Compound  Symmetry  Theory  Result
Mo3Co3C  Fd-3m  DFT (r2SCAN)  electric field gradient V_zz at Mo -7.96 ×10²¹ V/m²; asymmetry parameter η of the Mo EFG tensor 0.76; size of the Mo NMR quadrupolar coupling C_Q 4.23 MHz; highest pure quadrupole resonance frequency of molybdenum 1.17 MHz; electric field gradient V_zz at C 0.05 ×10²¹ V/m²; asymmetry parameter η of the C EFG tensor 0.00
Sn(NH3)2F4  P2_1/c, No. 14  r2SCAN+rVV10  electron effective mass 0.57 mₑ